compound, space group, case, theory, calculated E_gap [eV]
Al2InN3, Cc, using the GaAl2N3 cell parameters, HSE06 hybrid DFT, 3.82